Relaxed structures from a DFT study of these cases:
- the reaction Al(CH3COO)2* + F* + CH3COOH(g) → Al(CH3COO)3* + HF(g) at a top Al atom (originally bonded to 3 O and 3 F) on fluorinated α-Al2O3(0001), with 15.3 F per nm²
- the reaction Al(CH3COO)3* → Al vacancy + Al(CH3COO)3(g) at a top Al atom (originally bonded to 3 O and 3 F) on fluorinated α-Al2O3(0001), with 15.3 F per nm²
- the reaction Al* + 3 F* → Al vacancy + AlF3(g) at a top Al atom (originally bonded to 3 O and 3 F) on fluorinated α-Al2O3(0001), with 15.3 F per nm²
- the reaction Al* + 3 F* + 3 CH3COOH(g) → Al vacancy + Al(CH3COO)3(g) + 3 HF(g) at a top Al atom (originally bonded to 3 O and 3 F) on fluorinated α-Al2O3(0001), with 15.3 F per nm²
- a top Al atom (originally bonded to 3 O and 3 F) carrying 2 CH3COO (the surface has 2 F fewer) on fluorinated α-Al2O3(0001), with 15.3 F per nm²
- a top Al atom (originally bonded to 3 O and 3 F) carrying 3 CH3COO (the surface has 3 F fewer) on fluorinated α-Al2O3(0001), with 15.3 F per nm²

They can include metastable forms and reference structures, such as a clean host or a free molecule. Learned potentials proposed many of the starting structures, and made any amorphous part.

A slab (Al42C6F39H9O48), relaxed in r2SCAN+rVV10 with the first 28 atoms held:
144
Lattice="12.5758 0 0 -6.2879 10.891 0 0 0 25" pbc="T T F"
F 10.91 0.639 6
F 1.387 1.123 6.001
F 3.873 1.349 6.001
F 6.419 2.195 6.001
F 9.472 2.679 6
F -0.618 2.905 6
F 1.928 3.751 6
F 4.981 4.235 6
F 7.466 4.461 6
F -2.563 5.307 6
F 0.489 5.791 6
F 2.975 6.017 6
F 5.521 6.863 6
F -4.002 7.347 6
F -1.516 7.573 6
F 1.03 8.419 6.001
F 4.082 8.903 6
F 6.568 9.129 6
F -3.462 9.975 6
F -0.409 10.459 6
F 2.077 10.684 6
Al 5.391 1.038 6.824
Al 0.899 2.593 6.824
Al 8.984 4.149 6.824
Al 4.492 5.705 6.824
Al 0.001 7.261 6.824
Al -4.491 8.817 6.824
Al 3.594 10.373 6.824
Al 1.799 5.187 7.141
Al -2.696 6.742 7.147
Al 0.897 9.856 7.148
Al 2.668 0.511 7.167
Al 10.798 2.055 7.162
Al 6.29 3.63 7.15
Al 5.4 8.325 7.162
O 9.569 0.93 8.04
O 2.315 2.145 8.031
O 6.985 7.826 8.037
O 4.272 0.084 8.087
O 6.766 0.55 8.074
O -0.203 1.643 8.076
O 5.116 2.478 8.084
O 7.87 3.186 8.078
O 10.367 3.663 8.075
O 0.636 4.056 8.059
O 3.387 4.757 8.067
O 5.882 5.216 8.068
O 8.713 5.58 8.066
O -1.108 6.301 8.069
O 1.388 6.786 8.064
O 4.223 7.151 8.071
O -3.094 8.322 8.063
O -0.28 8.707 8.073
O 2.468 9.411 8.071
O 4.97 9.895 8.079
O -4.77 10.242 8.081
Al 8.075 1.546 8.862
Al 3.591 3.125 8.859
Al -0.888 4.664 8.861
Al 7.195 6.222 8.858
Al 2.702 7.784 8.857
Al -1.813 9.332 8.875
Al -6.286 10.889 9.127
Al 5.36 1.04 9.441
Al 0.919 2.586 9.386
Al 9.001 4.135 9.426
Al 4.508 5.721 9.417
Al -0.001 7.271 9.419
Al -4.52 8.809 9.407
Al 3.606 10.382 9.402
O 1.189 1.02 10.147
O 11.113 0.496 10.185
O -0.595 3.26 10.209
O 2.218 3.612 10.249
O 4.719 4.077 10.24
O 7.477 4.761 10.247
O -2.279 5.148 10.248
O 2.973 6.352 10.22
O 5.815 6.698 10.242
O 8.317 7.164 10.231
O 6.574 9.377 10.211
O 8.356 0.111 10.267
O 3.845 1.666 10.312
O 6.694 2.036 10.257
O 9.216 2.503 10.284
O 0.223 5.649 10.251
O -1.511 7.897 10.257
O 1.305 8.272 10.254
O 3.813 8.768 10.271
O -3.198 9.79 10.251
O -0.698 10.307 10.265
Al 10.893 2.014 11.044
Al 2.549 0.459 11.104
Al 6.301 3.634 11.144
Al 1.806 5.21 11.125
Al 5.447 8.377 11.124
Al -2.686 6.741 11.153
Al 0.886 9.855 11.155
Al 3.609 3.13 11.445
Al 7.203 6.219 11.437
Al 2.713 7.794 11.439
Al 8.102 1.555 11.456
Al -0.889 4.663 11.454
Al -1.823 9.354 11.474
F -0.31 1.602 12.166
F 4.237 7.433 12.246
F 7.067 0.411 12.334
F 5.115 2.83 12.333
F 7.602 3.011 12.331
F -1.878 3.479 12.298
F 0.639 4.372 12.32
F 3.148 4.632 12.281
F 6.184 5.071 12.323
F 8.705 5.905 12.315
F -1.381 6.116 12.324
F 1.703 6.638 12.317
F 6.735 7.669 12.315
F -2.816 8.172 12.329
F -0.304 9.061 12.338
F 2.206 9.234 12.346
F -2.375 10.807 12.32
F -4.834 10.601 12.389
O 9.659 1.219 12.476
O 2.528 2.062 12.527
O 5.308 9.639 12.831
Al 0.083 0.369 13.331
C 9.892 1.168 13.757
C 2.173 2.167 13.766
C 5.595 9.206 14.033
O 11.03 0.957 14.213
O 1.223 1.509 14.24
H 5.319 7.112 14.262
H 3.945 3.193 14.398
H 8.014 0.565 14.508
H 8.256 2.3 14.482
H 2.436 4.088 14.559
H 3.891 8.074 14.578
C 8.75 1.35 14.69
C 2.895 3.103 14.669
C 4.972 8.042 14.707
O 6.409 9.929 14.663
H 9.102 1.314 15.716
H 2.772 2.77 15.696
H 5.242 8.08 15.759

A slab (Al42C6F39H9O48), relaxed in r2SCAN+rVV10 with the first 28 atoms held:
144
Lattice="12.5758 0 0 -6.2879 10.891 0 0 0 25" pbc="T T F"
F 10.91 0.639 6
F 1.387 1.123 6.001
F 3.873 1.349 6.001
F 6.419 2.195 6.001
F 9.472 2.679 6
F -0.618 2.905 6
F 1.928 3.751 6
F 4.981 4.235 6
F 7.466 4.461 6
F -2.563 5.307 6
F 0.489 5.791 6
F 2.975 6.017 6
F 5.521 6.863 6
F -4.002 7.347 6
F -1.516 7.573 6
F 1.03 8.419 6.001
F 4.082 8.903 6
F 6.568 9.129 6
F -3.462 9.975 6
F -0.409 10.459 6
F 2.077 10.684 6
Al 5.391 1.038 6.824
Al 0.899 2.593 6.824
Al 8.984 4.149 6.824
Al 4.492 5.705 6.824
Al 0.001 7.261 6.824
Al -4.491 8.817 6.824
Al 3.594 10.373 6.824
Al 1.799 5.187 7.141
Al -2.696 6.742 7.147
Al 0.897 9.856 7.148
Al 2.668 0.511 7.167
Al 10.798 2.055 7.162
Al 6.29 3.63 7.151
Al 5.4 8.325 7.162
O 9.569 0.93 8.039
O 2.315 2.145 8.031
O 6.985 7.826 8.037
O 4.272 0.084 8.087
O 6.766 0.55 8.074
O -0.203 1.643 8.076
O 5.116 2.478 8.084
O 7.87 3.186 8.078
O 10.367 3.662 8.076
O 0.636 4.056 8.059
O 3.387 4.757 8.067
O 5.882 5.216 8.068
O 8.713 5.58 8.066
O -1.108 6.301 8.069
O 1.388 6.786 8.064
O 4.223 7.151 8.071
O -3.094 8.322 8.063
O -0.28 8.707 8.073
O 2.468 9.411 8.071
O 4.97 9.894 8.079
O -4.77 10.242 8.081
Al 8.075 1.546 8.862
Al 3.591 3.125 8.86
Al -0.888 4.663 8.861
Al 7.195 6.222 8.857
Al 2.702 7.783 8.857
Al -1.813 9.332 8.875
Al -6.286 10.889 9.127
Al 5.36 1.04 9.441
Al 0.919 2.586 9.387
Al 9.001 4.135 9.426
Al 4.508 5.721 9.417
Al -0.001 7.271 9.419
Al -4.52 8.809 9.407
Al 3.606 10.382 9.402
O 1.189 1.02 10.147
O 11.113 0.495 10.185
O -0.595 3.26 10.209
O 2.217 3.612 10.249
O 4.719 4.077 10.24
O 7.477 4.761 10.247
O -2.278 5.148 10.247
O 2.973 6.352 10.22
O 5.815 6.698 10.242
O 8.317 7.164 10.231
O 6.574 9.377 10.211
O 8.356 0.111 10.266
O 3.845 1.667 10.312
O 6.694 2.036 10.257
O 9.216 2.503 10.284
O 0.223 5.649 10.251
O -1.511 7.897 10.257
O 1.305 8.272 10.254
O 3.813 8.768 10.271
O -3.198 9.79 10.251
O -0.698 10.307 10.265
Al 10.892 2.014 11.045
Al 2.548 0.459 11.105
Al 6.3 3.635 11.144
Al 1.806 5.21 11.125
Al 5.447 8.376 11.124
Al -2.686 6.741 11.153
Al 0.886 9.855 11.155
Al 3.609 3.13 11.446
Al 7.203 6.219 11.437
Al 2.713 7.794 11.439
Al 8.102 1.555 11.455
Al -0.889 4.663 11.454
Al -1.823 9.354 11.474
F -0.311 1.601 12.167
F 4.237 7.433 12.246
F 7.066 0.411 12.333
F 5.116 2.83 12.333
F 7.602 3.011 12.331
F -1.878 3.479 12.298
F 0.639 4.372 12.32
F 3.148 4.632 12.281
F 6.184 5.071 12.323
F 8.705 5.905 12.314
F -1.381 6.116 12.324
F 1.703 6.638 12.317
F 6.737 7.669 12.314
F -2.816 8.172 12.329
F -0.303 9.061 12.338
F 2.206 9.235 12.346
F -2.375 10.807 12.32
F -4.835 10.601 12.39
O 9.658 1.219 12.476
O 2.528 2.062 12.527
O 5.309 9.637 12.832
Al 0.082 0.368 13.331
C 9.891 1.169 13.757
C 2.172 2.168 13.766
C 5.597 9.203 14.034
O 11.028 0.956 14.213
O 1.221 1.509 14.24
H 5.336 7.107 14.258
H 3.94 3.199 14.396
H 8.011 0.569 14.506
H 8.255 2.304 14.478
H 2.429 4.089 14.561
H 3.901 8.057 14.577
C 8.748 1.354 14.689
C 2.892 3.105 14.668
C 4.983 8.033 14.706
O 6.408 9.929 14.665
H 9.098 1.318 15.715
H 2.771 2.771 15.695
H 5.253 8.071 15.757

A slab (Al42C6F39H9O48), relaxed in r2SCAN+rVV10 with the first 28 atoms held:
144
Lattice="12.5758 0 0 -6.2879 10.891 0 0 0 25" pbc="T T F"
F 10.91 0.639 6
F 1.387 1.123 6.001
F 3.873 1.349 6.001
F 6.419 2.195 6.001
F 9.472 2.679 6
F -0.618 2.905 6
F 1.928 3.751 6
F 4.981 4.235 6
F 7.466 4.461 6
F -2.563 5.307 6
F 0.489 5.791 6
F 2.975 6.017 6
F 5.521 6.863 6
F -4.002 7.347 6
F -1.516 7.573 6
F 1.03 8.419 6.001
F 4.082 8.903 6
F 6.568 9.129 6
F -3.462 9.975 6
F -0.409 10.459 6
F 2.077 10.684 6
Al 5.391 1.038 6.824
Al 0.899 2.593 6.824
Al 8.984 4.149 6.824
Al 4.492 5.705 6.824
Al 0.001 7.261 6.824
Al -4.491 8.817 6.824
Al 3.594 10.373 6.824
Al 1.799 5.184 7.144
Al -2.694 6.74 7.144
Al 0.898 9.858 7.145
Al 2.668 0.514 7.164
Al 10.798 2.055 7.164
Al 6.292 3.631 7.153
Al 5.398 8.326 7.165
O 9.572 0.928 8.033
O 2.316 2.145 8.028
O 6.982 7.822 8.048
O 4.274 0.087 8.077
O 6.767 0.558 8.069
O -0.204 1.642 8.073
O 5.118 2.485 8.079
O 7.868 3.191 8.075
O 10.37 3.662 8.073
O 0.632 4.051 8.069
O 3.388 4.758 8.07
O 5.882 5.227 8.084
O 8.718 5.583 8.071
O -1.107 6.295 8.072
O 1.388 6.778 8.063
O 4.227 7.15 8.082
O -3.097 8.315 8.059
O -0.282 8.702 8.066
O 2.467 9.409 8.06
O 4.969 9.894 8.079
O -4.773 10.24 8.083
Al 2.695 7.787 8.849
Al 8.087 1.552 8.871
Al 3.593 3.127 8.856
Al -0.894 4.654 8.874
Al 7.208 6.218 8.867
Al -1.813 9.332 8.858
Al 12.569 0.007 9.126
Al 5.384 1.043 9.425
Al 0.906 2.588 9.392
Al 8.998 4.122 9.429
Al 4.515 5.73 9.436
Al -0.004 7.253 9.414
Al -4.531 8.813 9.406
Al 3.601 10.393 9.397
O 1.189 1.024 10.141
O 8.344 0.11 10.229
O 11.117 0.491 10.189
O 7.47 4.779 10.248
O -2.277 5.132 10.249
O 2.973 6.339 10.235
O 1.296 8.256 10.233
O 6.555 9.37 10.213
O -3.173 9.784 10.212
O -0.694 10.302 10.243
O 3.863 1.677 10.285
O 6.693 2.037 10.256
O 9.209 2.506 10.259
O -0.594 3.218 10.255
O 2.221 3.605 10.254
O 4.725 4.087 10.254
O 0.216 5.628 10.255
O 5.805 6.732 10.32
O 8.307 7.177 10.257
O -1.511 7.882 10.255
O 3.789 8.759 10.253
Al 2.605 0.479 11.02
Al 1.797 5.194 11.136
Al -2.674 6.725 11.134
Al 5.386 8.427 11.134
Al 0.886 9.863 11.124
Al 10.888 1.954 11.151
Al 6.312 3.624 11.154
Al 3.611 3.131 11.447
Al 2.697 7.774 11.422
Al 8.128 1.554 11.458
Al -0.895 4.624 11.469
Al 7.193 6.228 11.46
Al -1.809 9.345 11.454
F -4.741 10.476 12.172
F 7.092 0.402 12.322
F 9.627 1.211 12.336
F 5.111 2.824 12.336
F 7.609 3.007 12.327
F -1.864 3.437 12.329
F 0.638 4.362 12.334
F 3.134 4.611 12.304
F 6.198 5.065 12.348
F 8.719 5.882 12.296
F -1.388 6.095 12.326
F 1.693 6.633 12.321
F 4.22 7.468 12.292
F -2.816 8.168 12.327
F -0.298 9.051 12.318
F 2.188 9.235 12.276
F -2.334 10.807 12.286
F -0.373 1.429 12.375
O 2.536 1.997 12.488
O 6.779 7.748 12.516
O 5.056 9.798 12.703
Al 0.289 0.042 13.282
C 7.174 8.085 13.718
C 2.262 1.958 13.751
C 4.568 10.031 13.89
O 7.125 9.25 14.142
O 1.445 1.136 14.223
H 3.33 8.303 14.209
H 3.964 3.054 14.426
H 7.261 6.048 14.408
H 2.545 9.866 14.447
O 11.473 0.035 14.531
H 2.424 3.894 14.531
H -3.807 6.955 14.496
C 7.688 7.023 14.63
C 3.473 9.309 14.581
C 2.911 2.926 14.672
H 3.719 9.307 15.641
H 2.777 2.597 15.697
H 7.487 7.321 15.656
